Simulation summary

BaAg2SiS4 in #23
functional: r2SCAN
remark: signs depend on the cell's orientation
nonlinear optical coefficient d14: -6.05 pm/V

GaPOS3 in #1
functional: r2SCAN
remark: signs depend on the cell's orientation
nonlinear optical coefficient d13: -2.82 pm/V
nonlinear optical coefficient d11: -2.15 pm/V
nonlinear optical coefficient d16: 0.56 pm/V
nonlinear optical coefficient d33: 0.46 pm/V

ordered ZnSn0.5Si0.5P2 in #82
functional: r2SCAN
remark: signs depend on the cell's orientation
nonlinear optical coefficient d14: -60.8 pm/V
nonlinear optical coefficient d31: -16.4 pm/V

P2O5 in #43
functional: r2SCAN
remark: signs depend on the cell's orientation
nonlinear optical coefficient d33: 0.42 pm/V
nonlinear optical coefficient d31: 0.39 pm/V
nonlinear optical coefficient d32: 0.32 pm/V

ScGeTaO6 in #102
functional: r2SCAN
remark: signs depend on the cell's orientation
nonlinear optical coefficient d33: -4.67 pm/V
nonlinear optical coefficient d31: -1.26 pm/V

Ta2Ir2GaSb in #122
functional: r2SCAN
remark: signs depend on the cell's orientation
nonlinear optical coefficient d14: -66.3 pm/V

Lu2MoO6 in #121
functional: r2SCAN
remark: signs depend on the cell's orientation
nonlinear optical coefficient d14: 1.78 pm/V

K3MnCrO8 in R3m
functional: r2SCAN
remark: signs depend on the cell's orientation
nonlinear optical coefficient d33: 82.1 pm/V
nonlinear optical coefficient d31: -10.8 pm/V
nonlinear optical coefficient d22: -0.97 pm/V

Tl4GeS4 in #9
functional: r2SCAN
remark: signs depend on the cell's orientation
nonlinear optical coefficient d11: 24.1 pm/V
nonlinear optical coefficient d33: -9.57 pm/V
nonlinear optical coefficient d32: 6.75 pm/V
nonlinear optical coefficient d13: 4.19 pm/V
nonlinear optical coefficient d31: -3.16 pm/V
nonlinear optical coefficient d12: 1.38 pm/V

CuBe2GaS4 in #121
functional: r2SCAN
remark: signs depend on the cell's orientation
nonlinear optical coefficient d14: 1.63 pm/V

alpha-quartz SiO2 in P3221
functional: r2SCAN
remark: signs depend on the cell's orientation
nonlinear optical coefficient d11: 0.34 pm/V

In2S3 in #8
functional: r2SCAN
remark: signs depend on the cell's orientation
nonlinear optical coefficient d13: -17.0 pm/V
nonlinear optical coefficient d33: -10.8 pm/V
nonlinear optical coefficient d32: -7.38 pm/V
nonlinear optical coefficient d11: 5.02 pm/V
nonlinear optical coefficient d31: 3.80 pm/V
nonlinear optical coefficient d12: -0.19 pm/V

ordered Mg0.5Zn0.5Te in #156
functional: r2SCAN
remark: signs depend on the cell's orientation
nonlinear optical coefficient d33: 25.3 pm/V
nonlinear optical coefficient d22: -17.6 pm/V
nonlinear optical coefficient d31: -12.0 pm/V

LiZnSb in F-43m
functional: r2SCAN
remark: signs depend on the cell's orientation
nonlinear optical coefficient d14: -220 pm/V

Cd4Be3Si3O12Te in #218
functional: r2SCAN
remark: signs depend on the cell's orientation
nonlinear optical coefficient d14: -0.63 pm/V